gaseous CoI2⁻, anion of: cobalt diiodide / ωB97M-V//ωB97X-D3(BJ) / multiplicity of the most stable spin state 3
gaseous RhF4⁺, cation of: rhodium tetrafluoride / ωB97M-V//ωB97X-D3(BJ) (remark: a ground state's spin is unsure) / multiplicity of the most stable spin state 1
gaseous Co(OH)2, name: dihydroxocobalt / ωB97M-V//ωB97X-D3(BJ) / multiplicity of the most stable spin state 4
gaseous HfOF⁻, anion of: fluorooxohafnium / ωB97M-V//ωB97X-D3(BJ) / multiplicity of the most stable spin state 1
gaseous ReHCl4 / ωB97M-V//ωB97X-D3(BJ) / lowest-energy spin multiplicity 3
gaseous WOS, name: oxosulfidotungsten / ωB97M-V//ωB97X-D3(BJ) (remark: a ground state's spin is unsure; spin-contaminated) / multiplicity of the most stable spin state 1
gaseous Rh(CO)(NH3)⁻, anion of: ammine(carbonyl)rhodium / ωB97M-V//ωB97X-D3(BJ) / multiplicity of the most stable spin state 1
gaseous RuEt(CO)2⁺, cation of: dicarbonyl(ethyl)ruthenium / ωB97M-V//ωB97X-D3(BJ) / multiplicity of the most stable spin state 1
gaseous NiCl(NH2)⁻, anion of: amidochloronickel / ωB97M-V//ωB97X-D3(BJ) / multiplicity of the most stable spin state 2
gaseous WF(OH), name: fluoro(hydroxo)tungsten / ωB97M-V//ωB97X-D3(BJ) (remark: a ground state's spin is unsure) / multiplicity of the most stable spin state 3
gaseous CH2SH⁻, anion of: sulfanylmethyl radical / ωB97M-V//ωB97X-D3(BJ) / multiplicity of the most stable spin state 1
gaseous SbEt⁺, cation of: ethylantimony / ωB97M-V//ωB97X-D3(BJ) / multiplicity of the most stable spin state 2
gaseous Mo(N2), name: (dinitrogen)molybdenum / ωB97M-V//ωB97X-D3(BJ) / multiplicity of the most stable spin state 7
gaseous TaH2Cl2⁺, cation of: dichlorodihydridotantalum / ωB97M-V//ωB97X-D3(BJ) / multiplicity of the most stable spin state 1
gaseous BiEt2 / ωB97M-V//PBE0-D3(BJ) / multiplicity (2S + 1) of the ground state 2
gaseous IrO(acac), acac: acetylacetonate / ωB97M-V//ωB97X-D3(BJ) / lowest-energy spin multiplicity 3
gaseous Sr(O2CH)⁻, anion of: (formato)strontium / ωB97M-V//ωB97X-D3(BJ) / multiplicity of the most stable spin state 1
gaseous ReBr4 / ωB97M-V//PBE0-D3(BJ) (remark: a ground state's spin is unsure) / multiplicity (2S + 1) of the ground state 4
gaseous MoO2(NH2)⁻, anion of: amidodioxomolybdenum / ωB97M-V//ωB97X-D3(BJ) / multiplicity of the most stable spin state 1
gaseous Mn(dmp)2, dmp: 3-dimethylaminopropyl / ωB97M-V//PBE0-D3(BJ) / multiplicity (2S + 1) of the ground state 6
gaseous BMeCl⁻, anion of: chloro(methyl)boron / ωB97M-V//ωB97X-D3(BJ) / multiplicity of the most stable spin state 1
gaseous BiI2⁺, cation of: bismuth diiodide / ωB97M-V//ωB97X-D3(BJ) / multiplicity of the most stable spin state 1
gaseous HfCp2Cl⁺, cation of: chlorobis(cyclopentadienyl)hafnium / ωB97M-V//ωB97X-D3(BJ) / multiplicity of the most stable spin state 1
gaseous NFBr⁺, cation of: bromofluoronitrogen / ωB97M-V//ωB97X-D3(BJ) / multiplicity of the most stable spin state 1